Simulation summary

Al2CoFe (I4/mmm) / r2SCAN meta-GGA / plasma frequency: 3.50 eV / rms Fermi velocity: 5.12 ×10⁵ m/s / resistivity times mean free path: 20.9 ×10⁻¹⁶ Ω m² / lowest plasma frequency: 3.41 eV / highest plasma frequency: 3.69 eV / resistivity times mean free path along best axis: 20.4 ×10⁻¹⁶ Ω m²
Y6CP2 (P21/c) / r2SCAN meta-GGA / plasma frequency: 1.27 eV / rms Fermi velocity: 1.89 ×10⁵ m/s / resistivity times mean free path: 63.3 ×10⁻¹⁶ Ω m² / lowest plasma frequency: 1.20 eV / highest plasma frequency: 1.39 eV / resistivity times mean free path along best axis: 52.5 ×10⁻¹⁶ Ω m²
Ga4PdRh3Sr2 (P-4m2) / r2SCAN meta-GGA / plasma frequency: 3.83 eV / rms Fermi velocity: 5.23 ×10⁵ m/s / resistivity times mean free path: 18.3 ×10⁻¹⁶ Ω m² / lowest plasma frequency: 3.02 eV / highest plasma frequency: 4.18 eV / resistivity times mean free path along best axis: 15.5 ×10⁻¹⁶ Ω m²
Cu4CaGe2 (R-3m) / r2SCAN meta-GGA / plasma frequency: 5.33 eV / rms Fermi velocity: 7.97 ×10⁵ m/s / resistivity times mean free path: 14.0 ×10⁻¹⁶ Ω m² / lowest plasma frequency: 2.43 eV / highest plasma frequency: 6.30 eV / resistivity times mean free path along best axis: 10.2 ×10⁻¹⁶ Ω m²